Computed values

DFT (r2SCAN) predicts that an O atom (bonded to 3 In and 1 Ga; 3.77 Å from the defect) at an O vacancy (charge 0; the missing O was bonded to 3 In and 1 Ga; nearest metals In at 2.0 Å, In at 2.1 Å, In at 2.1 Å, Ga at 2.3 Å and Ga at 4.0 Å) in amorphous indium-gallium oxide (2:1 In:Ga) (remark: such values missed their lab check; a learned potential made the glass; it may ionize in a larger cell) has a ¹⁷O quadrupole coupling constant (C_Q) of 2.72 MHz and an EFG tensor asymmetry of 0.69.
HSE06 on r2SCAN geometries predicts that an O atom (bonded to 2 In, 1 Ga and 1 Zn at 1.94 to 2.53 Å) in amorphous 3:2:1 indium-gallium-zinc oxide (pristine structure from quench run 7) (remark: such values missed their lab check; a learned potential made the glass) has a ¹⁷O quadrupole coupling constant (C_Q) of 3.39 MHz.
LAK on r2SCAN geometries predicts that an O atom (bonded to 3 Ga; to 2 Ga and 1 Zn without the defect; 3.98 Å from the defect) at an O vacancy (charge 0; the missing O was bonded to 2 Ga and 1 Zn; nearest metals Ga at 1.4 Å, Ga at 1.6 Å, Zn at 2.4 Å, Ga at 3.1 Å and Ga at 3.3 Å) in amorphous Ga-Zn oxide (Ga:Zn = 2:1) (remark: such values missed their lab check; a learned potential made the glass) has a ¹⁷O quadrupole coupling constant (C_Q) of 3.91 MHz.
HSE06 on r2SCAN geometries gives an O atom (bonded to 3 Ga; 2.89 Å from the defect) at an O vacancy holding one H (charge -1; as H on metal; the missing O was bonded to 2 In and 2 Ga; nearest metals In at 1.8 Å, Ga at 2.0 Å, In at 2.1 Å, Ga at 2.5 Å and Ga at 3.7 Å) in amorphous indium-gallium oxide (1:2 In:Ga) (remark: such values missed their lab check; a learned potential made the glass; metals trap two of the electrons, and in HSE06 such forms are almost never as stable as charge +1) a ¹⁷O quadrupole coupling constant (C_Q) of 5.33 MHz.
DFT (r2SCAN) predicts that an O atom (bonded to 2 Ga; 3.63 Å from the defect) at an O vacancy (charge 0; the missing O was bonded to 3 Ga; nearest metals Ga at 1.5 Å, Ga at 1.6 Å, Ga at 2.1 Å, Ga at 3.6 Å and Ga at 3.7 Å) in amorphous gallium-zinc oxide (5:1 Ga:Zn) (remark: such values missed their lab check; a learned potential made the glass) has a ¹⁷O quadrupole coupling constant (C_Q) of 4.68 MHz and an EFG tensor asymmetry of 0.79.
DFT (r2SCAN) predicts that an O atom (bonded to 3 In and 1 Zn at 2.11 to 2.19 Å) in amorphous indium-zinc oxide (5:1 In:Zn) (pristine structure from quench run 6) (remark: such values missed their lab check; a learned potential made the glass) has a ¹⁷O quadrupole coupling constant (C_Q) of 1.39 MHz and an EFG tensor asymmetry of 0.79.
HSE06 on r2SCAN geometries gives an O atom (bonded to 3 Ga; 2.94 Å from the defect) at interstitial H (charge -1; as H on metal; nearest metals Ga at 1.6 Å, In at 2.1 Å, Ga at 3.0 Å, Ga at 3.0 Å and Ga at 3.3 Å) in amorphous In-Ga oxide (In:Ga = 1:5) (remark: such values missed their lab check; a learned potential made the glass; usually not the lowest form at this charge) a ¹⁷O quadrupole coupling constant (C_Q) of 5.45 MHz.
LAK on r2SCAN geometries gives an O atom (bonded to 1 In and 2 Ga; to 2 In and 1 Ga without the defect; 2.90 Å from the defect) at an O vacancy holding one H (charge -1; as H on metal; the missing O was bonded to 3 In; nearest metals In at 1.8 Å, In at 2.3 Å, In at 2.5 Å, Zn at 2.9 Å and Ga at 3.0 Å) in amorphous 2:3:1 indium-gallium-zinc oxide (remark: such values missed their lab check; a learned potential made the glass; metals trap two of the electrons, and in HSE06 such forms are almost never as stable as charge +1) a ¹⁷O quadrupole coupling constant (C_Q) of 5.04 MHz.